Simulation summary

compound  symmetry  case  functional  remark  result
SnSi2O6  C2/c  -  r2SCAN  -  elastic constant (C44) 54.4 GPa; elastic constant (C55) 60.8 GPa; elastic constant (C66) 86.3 GPa; elastic constant (C15) 1.9 GPa; elastic constant (C25) -7.6 GPa; elastic constant (C35) -16.3 GPa
CsRbP3  Fmmm  -  r2SCAN+rVV10  -  field gradient Vzz (Cs) 5.85 ×10²¹ V/m²; field gradient's asymmetry (Cs) 0.55; quadrupole coupling size (Cs) 0.485 MHz; highest NQR line (Cs) 0.101 MHz; field gradient Vzz (Rb) 3.89 ×10²¹ V/m²; field gradient's asymmetry (Rb) 0.31
Sc3TiSn2C2  #156  -  r2SCAN  -  plasma frequency 4.13 eV; rms Fermi velocity 5.17 ×10⁵ m/s; resistivity times mean free path 18.4 ×10⁻¹⁶ Ω m²; lowest plasma frequency 1.15 eV; highest plasma frequency 5.00 eV; resistivity times mean free path along best axis 12.7 ×10⁻¹⁶ Ω m²
SrPd2SnSb  #129  119Sn Mössbauer effect  r2SCAN  -  isomer shift against CaSnO3 or SnO2 (Sn) 1.85 mm/s; quadrupole splitting (Sn) 1.00 mm/s; field gradient Vzz (Sn) -12.1 ×10²¹ V/m²; field gradient's asymmetry (Sn) 0.00
Ti4VGa3  #140  -  r2SCAN  -  field gradient Vzz (Ti) -0.82 ×10²¹ V/m²; field gradient's asymmetry (Ti) 0.27; quadrupole coupling size (Ti) 4.89 MHz; highest NQR line (Ti) 1.04 MHz; field gradient Vzz (V) -3.70 ×10²¹ V/m²; field gradient's asymmetry (V) 0.00
Fe7Co  #47  -  r2SCAN  -  width of hyperbolic range 0.00 eV; mean interband ε2 from 800 to 2500 nm 20
AgIn5Sn  #15  -  r2SCAN  -  nearest neighbours (Ag–In) 2.92 Å; nearest neighbours (In–Sn) 3.05 Å
BiIn2Se4  #74  -  HSE06  -  calculated band gap with spin-orbit coupling 0.00 eV
VWMo6  #65  -  r2SCAN  metallic, and in good metals electrons carry most of the heat  bulk over shear modulus 2.21; longitudinal sound speed 6.29 km/s; transverse sound speed 3.34 km/s; mean sound speed 3.74 km/s; Debye temperature 447 K; minimum lattice thermal conductivity 1.2 W/(m K)
Mg2Ir5B2As  #127  -  r2SCAN  -  shear modulus 97.9 GPa; Young's modulus 257 GPa; Poisson ratio 0.31; density 14.1 g/cm³; hydrostatic bulk modulus 230 GPa; universal anisotropy index 0.09
CsAs4O6Br  P6/mmm  -  r2SCAN+rVV10  -  mean Bader basin volume (Cs) 35.0 Å³; mean Bader basin volume (As) 15.7 Å³; mean Bader basin volume (O) 15.4 Å³; mean Bader basin volume (Br) 36.1 Å³
CaRhIO6  #163  -  r2SCAN  -  electron density of states mass 1.1 m_e; effective density of conduction states at 300 K 2.8e+19 per cm³; distance to the next conduction band 0.46 eV; hole mass 7.0 m_e; hole density of states mass 20 m_e; effective density of valence states at 300 K 2.3e+21 per cm³
TmCu4Ag  #216  -  r2SCAN  -  mean Bader basin volume (Tm) 14.2 Å³; mean Bader basin volume (Cu) 13.5 Å³; mean Bader basin volume (Ag) 18.6 Å³
VCo9Al2  P4/mmm  -  r2SCAN  -  absorption of a small sphere in water (400 to 700 nm) 13 μm²/μm³; absorption of a small sphere in water (700 to 1350 nm) 3.2 μm²/μm³
PdRh5Te8  #216  -  r2SCAN  -  bulk modulus 96 GPa
NbPdSn  #194  -  r2SCAN  -  states at Fermi level with spin-orbit coupling 0.83 per eV per atom
CaAu9Bi2  #194  -  r2SCAN  -  volume 21 Å³ per atom
Hf3Cu4  #139  -  r2SCAN  -  hydrostatic bulk modulus 140 GPa
TiNb2S6  C2/m  -  r2SCAN+rVV10  -  states at the Fermi level 0.49 per eV per atom
ScZr9Al2  #123  -  r2SCAN  -  elastic constant (C11) 135 GPa; elastic constant (C12) 74.0 GPa; elastic constant (C13) 71.8 GPa; elastic constant (C33) 137 GPa; elastic constant (C44) 62.0 GPa; elastic constant (C66) 62.3 GPa
3R-Ta2CS2  R-3m  -  r2SCAN+rVV10  -  shear modulus 47.2 GPa; Young's modulus 117 GPa; Poisson ratio 0.24; density 9.09 g/cm³; hydrostatic bulk modulus 50.5 GPa; universal anisotropy index 7.9
PdAg2Zn  #123  -  r2SCAN  -  elastic constant (C11) 166 GPa; elastic constant (C12) 113 GPa; elastic constant (C13) 107 GPa; elastic constant (C33) 169 GPa; elastic constant (C44) 63.3 GPa; elastic constant (C66) 65.0 GPa
Rb3Hg2ZnF9  #164  -  HSE06  -  calculated band gap 3.2 eV
C16H18Se2  P-1  -  r2SCAN+rVV10  -  mean Bader charge (C) -0.05 e; mean Bader charge (H) 0.04 e; mean Bader charge (Se) 0.04 e